tetragonal lanthanum copper oxytelluride (LaCuOTe) (space group P4/nmm) by r²SCAN+rVV10 → volumetric mass density 7.13 g/cm^3, energy relative to competing phases 6 meV per atom, cohesion energy 5.52 eV atom⁻¹
Bi2MgMnO6 (space group R3) by r²SCAN+U → G-modulus 61 GPa, modulus of elasticity 155 GPa
tetragonal ZrCu2Al5 (space group I4/mmm), temperature: 1600 by PET-MAD → CTE anisotropy Δα (max − min over a, b and c) between 300 K and 1600 K, from MD using a universal MLIP 4.1 ppm/K
orthorhombic Ge4TeSe3 (space group Pmn2_1), antisite Ge on the Se sublattice (Ge_Se) by the study of a defect (r²SCAN+rVV10, against HSE06's band edges) → E_form (mid-gap Fermi level, growth conditions favoring the defect) 0.87 eV, E_form (lowest-energy defect site, midgap EF, growth conditions favouring the defect) 0.87 eV
cubic inverse perovskite Ba3SbN by r²SCAN → computed band gap Eg 0.10 eV
monoclinic Be16Si16BiAs31 (space group C2) by HSEsol → net magnetization 0.00 μ_B/atom
HfSn2 (space group P6222) by r²SCAN+rVV10 → elongation of the crystal's equilibrium form 1.12, flatness of the crystal's equilibrium form 1, Wulff area fraction of the main facet family 44 %, ⟨γ⟩_Wulff 1.38 J/m², formation energy of a 5-nanometer particle -0.090 eV atom⁻¹, sphericity of the Wulff shape 0.97
alpha-molybdenum disilicide(001) surface, slab: large by RPBE → RPBE ΔE_ads(*O) -0.11 eV
orthorhombic Hg2CdSe3 (space group Imm2) by r²SCAN → net magnetization 0.00 μ_B/atom
cubic Ir7Sn (space group Fm-3m) by r²SCAN → volumetric mass density 20.56 g/cm^3, energy relative to competing phases 74 meV per atom, cohesion energy 6.63 eV atom⁻¹, density of states at the Fermi energy 0.64 per eV per atom
triclinic La27Ir17Zn (space group P1), isolated Zn solute atom by r²SCAN (remark: with the Zn on La) → dopant solution energy -0.56 eV, dopant ΔH_sol at saturation -0.11 eV, solute misfit volume ΔV -3.1 Å3, solute-vacancy binding energy 0.00 eV
rhombohedral trithiazyl trifluoride (N3S3F3) (space group R-3) by HSE06+D3 → atomic volume 15.5 Å³/atom